Ag2ZnIn2S5 (space group Cm) | DFT-r2SCAN | density 4.75 g/cm³ | energy above competing phases 21 meV/atom | cohesive energy 3.31 eV/atom